Calculated properties

La2Ir3CuP4 in P-4m2 by r²SCAN -> density of states at the Fermi level with spin-orbit coupling 0.47 per eV per atom, E_coh with spin-orbit coupling 5.48 eV/atom
NiIrGa in C2/m by r²SCAN -> density of states at the Fermi level with spin-orbit coupling 0.48 per eV per atom
LaPtSi in I41md by r²SCAN -> density of states at the Fermi level with spin-orbit coupling 0.61 per eV per atom, E_coh with spin-orbit coupling 5.79 eV/atom
ZrIrCu2 in I4/mmm by r²SCAN -> density of states at the Fermi level with spin-orbit coupling 0.33 per eV per atom, E_coh with spin-orbit coupling 5.36 eV/atom
LaNi4Sn2 in I4/mcm by r²SCAN -> density of states at the Fermi level with spin-orbit coupling 0.57 per eV per atom
K2Hg2Bi in Immm by r2SCAN+rVV10 -> density of states at the Fermi level with spin-orbit coupling 0.38 per eV per atom
Ba3PtGa2 in C2/c by r²SCAN -> density of states at the Fermi level with spin-orbit coupling 0.45 per eV per atom
Ba2BiMgS5 in Cmc21 by r2SCAN+rVV10 -> density of states at the Fermi level with spin-orbit coupling 0.50 per eV per atom